First-principles data

crystal	space group	experiment	theory	static ε_r
Zr₅Ti₇O₂₄	No. 7	-	r2SCANh	39.5
alpha-SrSiO₃	No. 15	static permittivity = 7 (approximate value)	hybrid DFT (HSE06)	7.5
SrZnB2O5	C2	-	PBE0	8.1
Ga₂Al₄O₉	No. 12	-	r2SCANh	8.9